First-principles data

compound & case & method & remark & result \\
\hline
initially bare (10$\bar{1}$0) surface of wurtzite ZnO, with 0.7 nm⁻² O each replaced by 2 Cl & reaction O(surface) + Cl2(g) → 2 Cl(surface) + 1/2 O2(g), 1.34 nm² slab cell & r2SCAN+rVV10 & not checked against measurements & average reaction energy from zero to this coverage -1.96 eV \\
initially bare NiSi(010) surface (Pnma, shortest axis b) at an adsorbed Cl coverage of 0.9 nm⁻² & reaction Cl(g) → Cl(surface), 1.13 nm² slab cell & rev-vdW-DF2//r2SCAN+rVV10 & not checked against measurements; the starting surface has a lower form & average reaction energy from zero to this coverage -3.75 eV \\
Si(111) with one H on every top Si atom after H→I exchange of 7.8 per nm² & reaction H(surface) + 1/2 I2(g) → I(surface) + 1/2 H2(g), 1.15 nm² slab cell & r2SCAN+rVV10 & this method missed its lab check on metals & average reaction energy from zero to this coverage -0.73 eV \\
molybdenum (110) surface, bare before adsorption, with 7.2 × 10¹⁴ H atoms/cm² adsorbed & reaction H(g) → H(surface), 0.84 nm² slab cell & RPBE//r2SCAN+rVV10 & r2SCAN+rVV10 missed its lab check & average reaction energy from zero to this coverage -2.89 eV \\
(101) surface of α-cristobalite SiO$_{2}$ with 4.9 single silanols per nm², after replacing 0.6 OH per nm² with F & reaction OH(surface) + 1/2 F2(g) → F(surface) + 1/2 O2(g) + 1/2 H2(g), 1.63 nm² slab cell & HSE06//r2SCAN+rVV10 & not checked against measurements & average reaction energy from zero to this coverage -0.68 eV \\
bromine-modified In$_{2}$O$_{3}$(111) (bixbyite, bare starting surface, 1.7 substitutions/nm², each replacing one O with 2 Br) & reaction O(surface) + Br2(g) → 2 Br(surface) + 1/2 O2(g), 1.78 nm² slab cell & r2SCAN+rVV10 & not checked against measurements & average reaction energy from zero to this coverage -1.96 eV \\
bare m-HfO$_{2}$(001) in a rearranged geometry after 1:2 exchange of oxygen for chlorine at 0.9 O sites/nm² & reaction O(surface) + Cl2(g) → 2 Cl(surface) + 1/2 O2(g), 1.05 nm² slab cell & r2SCAN+rVV10 & not checked against measurements & average reaction energy from zero to this coverage -2.45 eV \\
aluminum (110) surface, bare before adsorption, with 26.7 × 10¹⁴ F atoms/cm² adsorbed & reaction HF(g) → F(surface) + 1/2 H2(g), 0.90 nm² slab cell & rev-vdW-DF2//r2SCAN+rVV10 & r2SCAN+rVV10 missed its lab check; a rebuilt layer, which a real surface needn't reach & average reaction energy from zero to this coverage -1.98 eV \\
copper (111) surface, bare before adsorption, with 9.1 × 10¹⁴ F atoms/cm² adsorbed & reaction F(g) → F(surface), 0.66 nm² slab cell & rev-vdW-DF2//r2SCAN+rVV10 & r2SCAN+rVV10 missed its lab check & average reaction energy from zero to this coverage -3.90 eV \\
initially unpassivated AlN(10$\bar{1}$0) with hydrogen adsorbed to an areal density of 19.4 atoms/nm² & reaction H(g) → H(surface), 0.93 nm² slab cell & rev-vdW-DF2//r2SCAN+rVV10 & not checked against measurements; a rebuilt layer, which a real surface needn't reach & average reaction energy from zero to this coverage -2.78 eV \\
originally adsorbate-free amorphous Al$_{2}$O$_{3}$ following oxygen-to-chlorine exchange (2.7 O removed per nm², 2 Cl added per O removed) & reaction O(surface) + 2 HCl(g) → 2 Cl(surface) + H2O(g), 1.11 nm² slab cell & r2SCAN+rVV10 & not checked against measurements; a rebuilt layer, which a real surface needn't reach; one patch of a glass that a learned potential made & average reaction energy from zero to this coverage -1.55 eV; interval-averaged reaction energy (coverage from 0.9/nm² to the current coverage) -1.21 eV \\
originally bare rutile-type TiO$_{2}$(110) slab with 0.9 O nm⁻² removed and 2 F added in place of each & reaction O(surface) + 2 HF(g) → 2 F(surface) + H2O(g), 1.15 nm² slab cell & rev-vdW-DF2//r2SCAN+rVV10 & not checked against measurements; a rebuilt layer, which a real surface needn't reach; sensitive to the slab's thickness & average reaction energy from zero to this coverage -1.81 eV \\
NH$_{2}$/NH-terminated a-Si$_{3}$N$_{4}$ with 1.7 HF/nm² adsorbed (rearranged structure) & reaction HF(g) → HF(surface, split or whole), 1.16 nm² slab cell & rev-vdW-DF2//r2SCAN+rVV10 & not checked against measurements; a rebuilt layer, which a real surface needn't reach; its edge-sharing tetrahedra may be unusually reactive; one patch of a glass that a learned potential made & average reaction energy from zero to this coverage -2.58 eV; interval-averaged reaction energy (coverage from 0.9/nm² to the current coverage) -2.45 eV \\
bare 2×1-reconstructed diamond(100), dimers symmetric, following fluorine adsorption to 11.9 × 10¹⁴ cm⁻² & reaction HF(g) → F(surface) + 1/2 H2(g), 1.01 nm² slab cell & r2SCAN+rVV10 & this method missed its lab check on metals; r2SCAN+rVV10's magnetism here may be an artefact & average reaction energy from zero to this coverage -1.06 eV \\
2×1 dimer-reconstructed (100) face of Si$_{0.5}$Ge$_{0.5}$, with one Cl bonded to each dimer atom, once it has adsorbed 3.3 × 10¹⁴ O cm⁻² & reaction O(g) → O(surface), 1.23 nm² slab cell & rev-vdW-DF2//r2SCAN+rVV10 & r2SCAN+rVV10 missed its lab check on metals; a rebuilt layer, which a real surface needn't reach; one random arrangement of the alloy & average reaction energy from zero to this coverage -6.71 eV \\
iridium (111) surface, bare before adsorption, with 11.8 × 10¹⁴ Cl atoms/cm² adsorbed & reaction HCl(g) → Cl(surface) + 1/2 H2(g), 0.76 nm² slab cell & RPBE//r2SCAN+rVV10 & r2SCAN+rVV10 missed its lab check; a rebuilt layer, which a real surface needn't reach & average reaction energy from zero to this coverage 0.11 eV \\